First-principles data

LDA predicts that the (0001) surface of Ca4Pt2Pd in R-3m (7.9 Å film) has a vacuum work function of 2.7 eV.

r2SCAN predicts that the (1 1 0) TaCu2Zn3 surface in P4/mmm, no. 123 (6.0 Å slab) has a vacuum work function of 4.5 eV.

PBEsol predicts that the (1 0 1) V8Sn surface in I4/mmm, no. 139 (8.6 Å slab) has a vacuum work function of 3.7 eV.

HSE06 predicts that the (100) surface of WAg in Cmme (4.7 Å film) has a vacuum work function of 4.2 eV.

WC gives the (101) surface of YScAs in P4/nmm (10.8 Å film) a vacuum work function of 2.8 eV.

HSE06 predicts that the (1 0 1) CrAl surface in P4/nmm, no. 129 (10.6 Å slab) has a vacuum work function of 3.7 eV.

optB88-vdW gives the (10-10) surface of Mg3Y3Ir2Au in P-62m (6.4 Å film) a vacuum work function of 3.4 eV.

PBEsol+SOC predicts that a slab cut parallel to the (100) plane of NbPt (~9 Å thick, outermost Nb replaced by Ti) has a vacuum work function of 4.5 eV.